DFT results

Within SevenNet-0 (machine-learned potential), hexagonal IrTiGe [P$\bar{6}$m2] is found to have a formation energy of -0.7 eV/atom.
Within BLYP, tetragonal Sc$_2$Sr$_2$O$_5$ [P4/mmm] is found to have a lowest optical phonon at the zone centre (negative if imaginary) of -55.02 cm⁻¹, a mean electronic relative permittivity of 4.159, a long-wavelength refractive index (mean over directions) of 2.039 and a birefringence (extraordinary less ordinary index) of -0.073.
orthorhombic InGa$_3$P$_2$Bi$_2$ [Amm2] was studied in PBEsol, where its lowest optical phonon at the zone centre (negative if imaginary) equals 30.30 cm⁻¹.
rhombohedral YNaSeTe [R3m] was studied in PBEsol, where its computed band gap equals 1.1 eV.
rhombohedral Zn$_4$CdSe$_2$Te$_3$ [R3m] was studied in PBEsol, where its bulk modulus equals 52 GPa.
tetragonal Co$_2$YP$_2$ [I4/mmm] was studied in LDA (VWN), where its computed band gap equals 0.0 eV.
Within WC, tetragonal ZnPt$_2$ScLa [I$\bar{4}$m2] is found to have a computed band gap of 0.0 eV.
monoclinic gallium(I) chloride [C2/m] (sheared by +3.6% between the [100] and [010] axes) was studied in MACE-MPA-0+D3(BJ) (machine-learned potential) (remark: doubtful: it relaxed to a cell whose proportions differ from the given one's by over 8%; without LO-TO splitting), where its highest zone-center phonon frequency equals 326 cm-1.
Within r²SCAN, tetragonal Be$_5$Se$_2$Te$_3$ [I$\bar{4}$m2] is found to have a lattice constant a of 3.875 Å, a lattice constant c of 27.23 Å, a density of 4.759 g/cm³, a mean distance to the nearest neighbour of 2.356 Å, a shortest distance from Be to its first shell of neighbours of 2.293 Å and a longest distance from Be to its first shell of neighbours of 2.424 Å.
Within PET-MAD-S 1.6 (machine-learned potential), wurtzite carborundum is found to have a mean lattice thermal conductivity at 300 K of 436.8 W/(m K), a lattice thermal conductivity across the c axis at 300 K of 455.1 W/(m K), a lattice thermal conductivity along the c axis at 300 K of 400.2 W/(m K) and a mean lattice thermal conductivity at 300 K with a single isotope of each element of 480.8 W/(m K). As measured, SiC (4H, P63mc) has a thermal conductivity of 345 W/(m K) (single crystal, along c, 300 K, semi-insulating). As measured, SiC (6H, P63mc) has a thermal conductivity of 4.9 W/(cm K) (298 K). As measured, SiC (α, P63mc) has a thermal conductivity of 490 W/(m K) (in the basal plane).
Within HSE06, cubic strontium metasilicate [Pm$\bar{3}$m] (uniaxially strained by -1.5% along [110]) is found to have a computed smallest direct gap of 5.419 eV.
Within PET-OMAD-S (machine-learned potential), tetragonal HfGeSe [P4/nmm] (remark: without LO-TO splitting) is found to have a highest zone-center phonon frequency of 212 cm-1.
Within r2SCAN+D3(BJ), rhombohedral W$_3$NbS$_8$ [R$\bar{3}$m] is found to have a density of 6.775 g/cm³, a mean distance to the nearest neighbour of 2.422 Å, a lattice constant a of 6.469 Å, a lattice constant c of 18.28 Å, a mean distance from Nb to its 6 nearest neighbours of 2.456 Å and a mean distance from W to its 6 nearest neighbours of 2.419 Å.
rhombohedral ZnMg$_6$O$_7$ [R$\bar{3}$m] was studied in PBEsol, where its static dielectric constant equals 12.
Within rev-vdW-DF2, tetragonal HgAg$_2$GeTe$_4$ [I$\bar{4}$2m] is found to have a computed band gap of 0.0 eV.
orthorhombic MoHfN$_2$ [Pmma] was studied in r²SCAN, where its computed band gap equals 0.0 eV.